Computed values

## monoclinic Na2AgCu3O6 in C2/m, No. 12, temperature: 300
r2SCAN+U results
phonon thermal conductivity in the c direction at 300 K from the BTE with r2SCAN+U force constants: 2.58 W/(m·K)

## monoclinic Ca3WO6 (tricalcium tungstate) in Pc, No. 7, temperature: 300
r2SCAN+U results
phonon thermal conductivity in the c direction at 300 K from the BTE with r2SCAN+U force constants: 2.17 W/(m·K)

## cubic Ni2In2O7 in Fd-3m, No. 227, temperature: 300
r2SCAN+U results
phonon thermal conductivity in the c direction at 300 K from the BTE with r2SCAN+U force constants: 7.56 W/(m·K)

## zircon-type lutetium orthovanadate in I4_1/amd, No. 141, temperature: 300
r2SCAN+U results
phonon thermal conductivity in the c direction at 300 K from the BTE with r2SCAN+U force constants: 7.53 W/(m·K)
observed: thermal conductivity = 8 W/(m K) (single crystal, along c, undoped, approximate literature average)

## tetragonal KPb2MgZnV3O12 in I4_1/a, No. 88, temperature: 300
r2SCAN+U results
phonon thermal conductivity in the c direction at 300 K from the BTE with r2SCAN+U force constants: 0.84 W/(m·K)

## BaCu2O4 in Fmmm, temperature: 300
r2SCAN+U results
phonon thermal conductivity in the c direction at 300 K from the BTE with r2SCAN+U force constants: 31.17 W/(m·K)

## hexagonal K4Cu6O5 in P-62c, No. 190, temperature: 300
r2SCAN+U results
phonon thermal conductivity in the c direction at 300 K from the BTE with r2SCAN+U force constants: 0.81 W/(m·K)

## monoclinic SrCu10O6 in P2_1/c, No. 14, temperature: 300
r2SCAN+U results
phonon thermal conductivity in the c direction at 300 K from the BTE with r2SCAN+U force constants: 0.96 W/(m·K)

## monoclinic Cu2Ta4O11 in C2/c, No. 15, temperature: 300
r2SCAN+U results
phonon thermal conductivity in the c direction at 300 K from the BTE with r2SCAN+U force constants: 2.63 W/(m·K)

## CuZnVO4 in R-3, temperature: 300
r2SCAN+U results
phonon thermal conductivity in the c direction at 300 K from the BTE with r2SCAN+U force constants: 0.94 W/(m·K)

## 2H-CuAlO2 in P63/mmc, temperature: 300
r2SCAN+U results
phonon thermal conductivity in the c direction at 300 K from the BTE with r2SCAN+U force constants: 77.77 W/(m·K)
observed: CuAlO2 (delafossite, R-3m): thermal conductivity = 3.5 W/(m K) (298 K, bulk material)

## rhombohedral MgAl2TiO6 in R3, No. 146, temperature: 300
r2SCAN+U results
phonon thermal conductivity in the c direction at 300 K from the BTE with r2SCAN+U force constants: 15.40 W/(m·K)

## trigonal CuBe2AlO4 in P-3m1, No. 164, temperature: 300, grain: 20
r2SCAN+U results
phonon thermal conductivity in the c direction at 300 K from the BTE with r2SCAN+U force constants: 54.82 W/(m·K)

## hexagonal CuCoO2 in P6_3/mmc, No. 194, temperature: 300
r2SCAN+U results
phonon thermal conductivity in the c direction at 300 K from the BTE with r2SCAN+U force constants: 122.83 W/(m·K)

## Zn2W3O8 in P63mc, temperature: 300
r2SCAN+U results
phonon thermal conductivity in the c direction at 300 K from the BTE with r2SCAN+U force constants: 6.88 W/(m·K)

## 3R-copper scandium oxide, temperature: 300
r2SCAN+U results
phonon thermal conductivity in the c direction at 300 K from the BTE with r2SCAN+U force constants: 32.29 W/(m·K)